compound	symmetry	functional	remark	result
ZnBe$_{4}$S$_{2}$Se$_{3}$	Imm2	r2SCAN+D4	doubtful	hole effective mass m$_{h}$* harmonically averaged over directions 0.503 m₀
Zr2S3Te	Pm	HSE06+D3(BJ)	-	mean atomic volume 23.5 Å³ per atom
MgLa$_{2}$HfO$_{6}$	R3	DFT (PBEsol)	-	density 7.398 g/cm3; average nearest-neighbor distance 2.119 Å; lattice constant a 5.709 Å; unit cell dimension c 13.76 Å; average of the 6 shortest interatomic distances from the Mg site 2.077 Å
MgCdB$_{4}$C$_{4}$	P2/m	DFT (PBEsol)	-	conduction-band effective mass 0.53 m₀